* 4H-silicon carbide (space group P6₃mc), S incorporated on the C sublattice (S_C), site 2b, first coordination shell 4 × Si, average site–Si distance 1.88 Å: r2SCAN meta-GGA (remark: this charge state isn't settled) S–Si nearest-neighbour bond length for charge 0 2.16 angstrom, displacement of S from the lattice site in charge state 0 0.08 angstrom
* alpha-quartz SiO2 (space group P3221), S on O's site: DD-RSH-CAM S–Si nearest-neighbour bond length for charge -2 2.05 angstrom, displacement of S from the lattice site in charge state -2 0.67 angstrom
* Si2ON2 (space group Cmc21), S on N's site: DD-RSH-CAM S–Si nearest-neighbour bond length for charge +1 2.10 angstrom, displacement of S from the lattice site in charge state +1 0.68 angstrom, S–Si nearest-neighbour bond length for charge -1 2.05 angstrom, displacement of S from the lattice site in charge state -1 1.89 angstrom, S–Si nearest-neighbour bond length for charge -3 2.26 angstrom, displacement of S from the lattice site in charge state -3 2.11 angstrom